At the HLE16 level, CdB2GeO6 (R-3) shows a calculated band gap E_g of 4.49 eV.